| formula | symmetry | theory | r²SCAN orientation-averaged coefficient of linear thermal expansion at 300 K [×10⁻⁶ K⁻¹] | r2SCAN average linear TEC in the range 300–1000 K [×10⁻⁶ K⁻¹] | Grüneisen γ (300 K, r²SCAN) | constant-volume thermal pressure coefficient at 300 K from the r2SCAN functional [MPa/K] |
|---|---|---|---|---|---|---|
| Ta4ZnB | P4/mcc | r2SCAN, quasi-harmonic to first order | 6.3 | 6.8 | 1.59 | 3.99 |
| tetragonal ZrAgIn$_2$ | P4/mmm, #123 | r2SCAN, quasi-harmonic to first order | 13.8 | 14.2 | 2.01 | 3.92 |